Computed values

Compound & Space group & Theory & Cell volume per atom [Å³ per atom] \\
\hline
CdSn4Te5 & I4, #79 & vdW-DF & 35.9 \\